First-principles data

Compound & Symmetry & Functional & Result & experiment \\
\hline
Ho3In & Pm-3m & r2SCAN & crystal density 9.12 g/cm3; DOS at the Fermi level 0.80 per eV per atom & - \\
CaAgI3 (calcium silver iodide) & R-3c & r²SCAN+rVV10 & crystal density 4.67 g/cm3; signed distance to the hull of all other phases (positive above) 56 meV per atom; cohesion energy 3.11 eV per atom & - \\
LuSe3 & P4/nmm & r²SCAN+rVV10 & crystal density 7.49 g/cm3; signed distance to the hull of all other phases (positive above) 42 meV per atom; cohesion energy 4.44 eV per atom; DOS at the Fermi level 0.15 per eV per atom & - \\
HfTa3N6 (hafnium tantalum nitride) & C2/m & PBE & crystal density 10.63 g/cm3; signed distance to the hull of all other phases (positive above) 142 meV per atom; cohesion energy 7.28 eV per atom; DOS at the Fermi level 0.18 per eV per atom & - \\
Bi2CdTe4 (bismuth cadmium telluride) & R-3m & optB86b-vdW & crystal density 7.56 g/cm3; signed distance to the hull of all other phases (positive above) 12 meV per atom & - \\
Rb2TeI2Cl4 & I4/mmm & r²SCAN+rVV10 & crystal density 3.74 g/cm3; signed distance to the hull of all other phases (positive above) 25 meV per atom; cohesion energy 2.68 eV per atom & - \\
rock-salt MnO & Fm-3m & r²SCAN+U & crystal density 5.38 g/cm3; signed distance to the hull of all other phases (positive above) -104 meV per atom & density 5.36 g/cm³ (manganosite, specific gravity of mineral) \\
intermetallic Ba2Pb & I4/mmm & r²SCAN+rVV10 & crystal density 5.96 g/cm3; signed distance to the hull of all other phases (positive above) 153 meV per atom; cohesion energy 3.11 eV per atom; DOS at the Fermi level 0.75 per eV per atom & - \\
Zn3Al2Te6 (zinc aluminum telluride) & R3 & r²SCAN+rVV10 & crystal density 5.15 g/cm3; signed distance to the hull of all other phases (positive above) 19 meV per atom; cohesion energy 3.03 eV per atom & - \\
paraelectric SbSI & - & r²SCAN+rVV10 & crystal density 5.17 g/cm3; signed distance to the hull of all other phases (positive above) -39 meV per atom; cohesion energy 2.82 eV per atom & density 5.33 g/cm³ (308 K, X-ray) \\
gruzdevite (Hg3Cu6Sb4S12) & - & r2SCAN & crystal density 5.66 g/cm3; signed distance to the hull of all other phases (positive above) 16 meV per atom; cohesion energy 3.11 eV per atom & density 5.88 g/cm³ (gruzdevite, calculated from X-ray cell) \\
YCl2 (yttrium chloride) & C2/m & r²SCAN+D4 & crystal density 3.40 g/cm3; DOS at the Fermi level 0.292 per eV per atom & - \\
intermetallic LiCaGa3 & R-3m & r2SCAN & crystal density 4.59 g/cm3; signed distance to the hull of all other phases (positive above) 0 meV per atom; cohesion energy 2.94 eV per atom; DOS at the Fermi level 0.12 per eV per atom & - \\
zinc-blende ZnSe & - & r²SCAN+rVV10 & crystal density 5.33 g/cm3; signed distance to the hull of all other phases (positive above) -494 meV per atom; cohesion energy 3.01 eV per atom & density 5.27 g/cm³ (300 K), cohesive energy 2.58 eV per atom (heats of formation) \\
intermetallic Pt2AlSn2 & P-4m2 & PBEsol & crystal density 9.55 g/cm3; DOS at the Fermi level 0.50 per eV per atom & - \\
Ba3MgGa5 & R32 & r2SCAN & crystal density 4.78 g/cm3; cohesion energy 2.90 eV per atom & - \\
Sm3Ga5SnO14 (samarium gallium tin oxide) & P3 & r2SCAN & crystal density 6.51 g/cm3; signed distance to the hull of all other phases (positive above) 41 meV per atom & - \\
KIO2F2 & P21 & r²SCAN+rVV10 & crystal density 3.93 g/cm3; signed distance to the hull of all other phases (positive above) 11 meV per atom; cohesion energy 3.23 eV per atom & - \\
K2SnTe3 & Cmc21 & r²SCAN+rVV10 & crystal density 3.96 g/cm3; cohesion energy 2.86 eV per atom & - \\
ordered Ba0.5Ca0.5Cl4 & P-1 & r²SCAN+rVV10 & crystal density 2.69 g/cm3; cohesion energy 3.26 eV per atom & - \\
ThCr2Si2-type SrCo2Si2 & I4/mmm & r2SCAN & crystal density 5.26 g/cm3; signed distance to the hull of all other phases (positive above) -10 meV per atom; cohesion energy 4.57 eV per atom; DOS at the Fermi level 0.31 per eV per atom & - \\
intermetallic Pb3Bi2 & R-3m & r²SCAN+rVV10 & crystal density 11.32 g/cm3; signed distance to the hull of all other phases (positive above) 81 meV per atom; cohesion energy 2.80 eV per atom; DOS at the Fermi level 0.54 per eV per atom & - \\
NaLi2Sb (sodium lithium antimonide) & Fm-3m & r²SCAN+rVV10 & crystal density 3.38 g/cm3; signed distance to the hull of all other phases (positive above) -15 meV per atom; cohesion energy 2.49 eV per atom & - \\
Mg6SbPN2 & Imm2 & r2SCAN & crystal density 3.52 g/cm3; signed distance to the hull of all other phases (positive above) 24 meV per atom; cohesion energy 3.38 eV per atom & - \\